Calculated properties

Q: What does r2SCAN meta-GGA give for Hf3Mn2Ga (No. 123)?
A: The number of electrons in occupied 5d states per Hf atom is 3.1, the DOS-weighted average of E − EF over occupied Hf 5d states is -2.01 eV, the number of electrons in occupied 3d states per Mn atom is 6.0, the DOS-weighted average of E − EF over occupied Mn 3d states is -1.11 eV, the number of electrons in occupied 4s states per Ga atom is 1.1 and the DOS-weighted average of E − EF over occupied Ga 4s states is -6.95 eV.